Computed values

a-Si<sub>4</sub>N<sub>2</sub>O<sub>5</sub>, copper in an interstitial position (Cu<sub>i</sub>)
functional: HSE06
remark: this method failed its lab check in oxides; a learned potential made the glass; HSE06 spreads holes too much in silica
standard deviation of the (+1/0) charge transition level above the VBM across sites: 0.52 eV
standard deviation of the (0/-1) charge transition level above the VBM across sites: 0.92 eV
standard deviation of the (+1/-1) charge transition level above the VBM across sites: 0.59 eV